According to r²SCAN+rVV10, the (110) GaTlAs₂ surface (space group I4̄2d) has a specific surface energy of 0.64 J m⁻².
At the GGA-PBEsol level, the (211) surface of TiW2Co (space group Fm-3m) shows a specific surface energy of 2.73 J m⁻².
At the r²SCAN level, the (10-10) surface of ThHf2Fe9 (space group P63/mmc) shows a specific surface energy of 2.22 J m⁻².
According to r²SCAN, the (321) Ga₄Cr₂Lu surface (space group I4/mmm) has a specific surface energy of 1.20 J m⁻².
According to r²SCAN+rVV10, the (112) Fe₃Ge surface (space group I4/mmm) has a specific surface energy of 1.92 J m⁻².
At the r²SCAN level, the (1-10) surface of NaMn3AlO8 (space group P-1) shows a specific surface energy of 0.79 J m⁻².
At the r²SCAN level, the (112̄6) BeCo₂Ti surface (space group R3̄m) shows a specific surface energy of 2.50 J m⁻².
According to r²SCAN, the (010) Ti₃SiO surface (space group Cmcm) has a specific surface energy of 2.03 J m⁻².
At the r²SCAN level, the (112̄0) ZnGeN₂H₆S₃ surface (space group R3) shows a specific surface energy of 0.15 J m⁻².
At the r²SCAN+rVV10 level, the (101) Sn₂InSb surface (space group I4̄2d) (remark: perhaps lowered by a distortion) shows a specific surface energy of 0.61 J m⁻².
According to r²SCAN, the (112̄0) Al₄Be₁₅O₂₁ surface (space group P31m) has a specific surface energy of 1.40 J m⁻².
At the r²SCAN level, the (022̄1) BeCuCo₃Si₃ surface (space group R3) (spin polarization neglected) shows a specific surface energy of 2.20 J m⁻².
According to r²SCAN, the (101) Tc₄Li₂O₉ surface (space group C2/c) has a specific surface energy of 1.51 J m⁻².
At the r²SCAN level, the (103) Fe₂BaGe₂ surface (space group I4/mmm) shows a specific surface energy of 0.84 J m⁻².
According to r²SCAN, the (112̄3) BeCo₂Ge surface (space group P6̄m2) has a specific surface energy of 1.03 J m⁻².
According to r²SCAN, the (101̄2) W₂Ti₃B₄C₃ surface (space group P6̄m2) has a specific surface energy of 3.29 J m⁻².
At the r²SCAN level, the (121) AlPtCe surface (space group Imm2) shows a specific surface energy of 1.11 J m⁻².
According to r²SCAN+rVV10, the (0001) Al₂Mg₂Se₅ surface (space group P3̄m1) has a specific surface energy of 0.12 J m⁻².
According to r²SCAN, the (112) PtZr₄Si₄ surface (space group C2/m) has a specific surface energy of 1.74 J m⁻².
According to r²SCAN+rVV10, the (001) TlCd₅O₇H₆F₅ surface (space group Pm) (remark: may be polar) has a specific surface energy of 0.76 J m⁻².
According to GGA-PBEsol, the (110) surface of Re3Co (space group Pm-3n) (no spin) has a specific surface energy of 3.39 J m⁻².
According to r²SCAN, the (100) face of platinum pernitride (PtN₂) (space group Pa3̄) has a specific surface energy of 2.39 J m⁻².
At the r²SCAN+rVV10 level, the (113) surface of Zr3NbFe8 (space group P-4m2) shows a specific surface energy of 2.86 J m⁻².
According to r²SCAN, the (210) SnTi₃ surface (space group Pm3̄n) has a specific surface energy of 1.74 J m⁻².